{"compound": "Zr2IrGe", "space_group": "P21/m", "method": "DFT (r2SCAN)", "interband ε2 (0.5 eV)": 55, "interband ε2 (0.75 eV)": 30, "interband ε2 (1 eV)": 29, "interband ε2 (1.25 eV)": 24, "interband ε2 (1.5 eV)": 23, "interband ε2 (2 eV)": 18}
{"compound": "La2Pd2Sn intermetallic", "space_group": "Immm", "method": "DFT (r2SCAN)", "interband ε2 (0.5 eV)": 40, "interband ε2 (0.75 eV)": 28, "interband ε2 (1 eV)": 28, "interband ε2 (1.25 eV)": 29, "interband ε2 (1.5 eV)": 25, "interband ε2 (2 eV)": 18}
{"compound": "Hf6Sn2B (hafnium tin boride)", "space_group": "P-62m", "method": "DFT (r2SCAN)", "interband ε2 (3 eV)": 11, "interband ε2 (5 eV)": 7.4}
{"compound": "SrLaPt intermetallic", "space_group": "P4/mmm", "method": "DFT (r2SCAN)", "interband ε2 (0.5 eV)": 14, "interband ε2 (0.75 eV)": 28, "interband ε2 (1 eV)": 23, "interband ε2 (1.25 eV)": 29, "interband ε2 (1.5 eV)": 21, "interband ε2 (2 eV)": 14}
{"compound": "CaAu6Ge2 (calcium gold germanide)", "space_group": "P4/mmm", "method": "DFT (r2SCAN)", "interband ε2 (0.5 eV)": 37, "interband ε2 (0.75 eV)": 34, "interband ε2 (1 eV)": 29, "interband ε2 (1.25 eV)": 28, "interband ε2 (1.5 eV)": 23, "interband ε2 (2 eV)": 19}
{"compound": "BaPtCu2 intermetallic", "space_group": "R3m", "method": "DFT (r2SCAN)", "interband ε2 (0.5 eV)": 46, "interband ε2 (0.75 eV)": 20, "interband ε2 (1 eV)": 14, "interband ε2 (1.25 eV)": 14, "interband ε2 (1.5 eV)": 11, "interband ε2 (2 eV)": 11}
{"compound": "NiRh2Te2", "space_group": "Ibam", "method": "DFT (r2SCAN)", "interband ε2 (3 eV)": 13, "interband ε2 (5 eV)": 6.6}
{"compound": "NbCrRuZn intermetallic", "space_group": "F-43m", "method": "DFT (r2SCAN)", "interband ε2 (0.5 eV)": 13, "interband ε2 (0.75 eV)": 13, "interband ε2 (1 eV)": 21, "interband ε2 (1.25 eV)": 41, "interband ε2 (1.5 eV)": 46, "interband ε2 (2 eV)": 28}
{"compound": "BiNb3Te3", "space_group": "P63/m", "method": "r2SCAN+rVV10", "interband ε2 (0.5 eV)": 38, "interband ε2 (0.75 eV)": 22, "interband ε2 (1 eV)": 13, "interband ε2 (1.25 eV)": 11, "interband ε2 (1.5 eV)": 13, "interband ε2 (2 eV)": 14}
{"compound": "YMgRh2Si2", "space_group": "P-3m1", "method": "DFT (r2SCAN)", "interband ε2 (0.5 eV)": 26, "interband ε2 (0.75 eV)": 32, "interband ε2 (1 eV)": 18, "interband ε2 (1.25 eV)": 11, "interband ε2 (1.5 eV)": 14, "interband ε2 (2 eV)": 13}
{"compound": "Sc2AsSe", "space_group": "Pmmn", "method": "DFT (r2SCAN)", "interband ε2 (3 eV)": 8.5, "interband ε2 (5 eV)": 9.4}
{"compound": "Cr4RuRh", "space_group": "F-43m", "method": "DFT (r2SCAN)", "interband ε2 (3 eV)": 26, "interband ε2 (5 eV)": 11}
{"compound": "ScHfCu2Al4", "space_group": "Amm2", "method": "DFT (r2SCAN)", "interband ε2 (3 eV)": 15, "interband ε2 (5 eV)": 12}
{"compound": "HfZr3 intermetallic", "space_group": "Pmmn", "method": "DFT (r2SCAN)", "interband ε2 (3 eV)": 17, "interband ε2 (5 eV)": 8.1}
{"compound": "NiIrO4 (nickel iridium oxide)", "space_group": "I41md", "method": "r2SCAN+U", "interband ε2 (3 eV)": 3.7, "interband ε2 (5 eV)": 3.7}
{"compound": "Co8Cu intermetallic", "space_group": "I4/mmm", "method": "DFT (r2SCAN)", "interband ε2 (3 eV)": 15, "interband ε2 (5 eV)": 4.4}